First-principles data

* Li2SrAsH (space group Cmcm), (100) surface, 4.2 Å film: r²SCAN+SOC calculated smallest direct gap 1.819 eV
* Pd2TeSe6 (space group P-31m), (11-20) surface, 13.4 Å film: HSE12s calculated E_g 0.61 eV
* ZnAl2Se4 (space group Fd-3m): GAM G_H 31.12 GPa, Young's modulus (Voigt–Reuss–Hill average) 79.00 GPa, single-crystal elastic constant C11 80.02 GPa, single-crystal elastic constant C12 45.59 GPa, single-crystal elastic constant C44 46.23 GPa, Voigt-Reuss-Hill Poisson ratio ν_VRH 0.269
* Fe3Co3Ni (space group R3m), (11-20) surface, 6.2 Å film: DFT (r2SCAN) density of electronic states g(E) within roughly 0.2 eV on either side of the Fermi level 0.692 states/eV per atom, spin polarization P close to the Fermi level -56.61 %, maximum site-projected spin moment 3.229 Bohr magnetons